| compound | functional | result |
|---|---|---|
| F-43m LiAlGe(110) on I-42d CuGaS2(110) | r2SCAN+rVV10 | work of separation 0.937 J/m2; shortest interatomic distance across the interface 2.36 Å; potential step due to the interface dipole -0.997 eV |
| NbSe2(0001) grown on Si(110), lattice match 3 | r2SCAN+rVV10 | shortest interatomic distance across the interface 2.35 Å; potential step due to the interface dipole 1.15 eV |